{"formula": "LiBeSb", "sg": "P6_3mc", "xc": "DD-r2SCANH with spin-orbit coupling", "calculated bandgap energy [eV]": 1.25}
{"formula": "LiIn2PS2", "sg": "I-4m2", "xc": "HSE06", "calculated bandgap energy [eV]": 2.16}
{"formula": "KAlF4", "sg": "Amm2", "xc": "r2SCAN", "calculated bandgap energy [eV]": 7.98}
{"formula": "NaSrAs", "sg": "P-62m", "xc": "HSE06", "calculated bandgap energy [eV]": 1.55}
{"formula": "SrAu2O4", "sg": "I41/a", "xc": "DD-r2SCANH with spin-orbit coupling", "calculated bandgap energy [eV]": 3.37}
{"formula": "Zr3TcOs2", "sg": "P-3m1", "xc": "r2SCAN", "calculated bandgap energy [eV]": 0.00}
{"formula": "KAuO2", "sg": "Cmcm", "xc": "HSE06", "calculated bandgap energy [eV]": 3.23}
{"formula": "CsTlBr2", "sg": "Amm2", "xc": "r2SCAN+rVV10", "calculated bandgap energy [eV]": 2.78}
{"formula": "Ag3Ir(CN)6", "sg": "Cm", "xc": "DD-r2SCANH with spin-orbit coupling", "calculated bandgap energy [eV]": 6.91}
{"formula": "Cr2NbN3", "sg": "P-6m2", "xc": "HSE06", "calculated bandgap energy [eV]": 0.39}
{"formula": "BiSbSe3", "sg": "Pmn21", "xc": "HSE06", "calculated bandgap energy [eV]": 0.59}
{"formula": "Li2CdGeO4", "sg": "I-42m", "xc": "G0W0 with spin-orbit coupling", "calculated bandgap energy [eV]": 4.72}